| Formula | Symmetry | Theory | Mean atomic volume [Å^3/atom] |
|---|---|---|---|
| AgInSn intermetallic | R-3m | PET-OMAD-S (machine-learned potential) | 23.8 |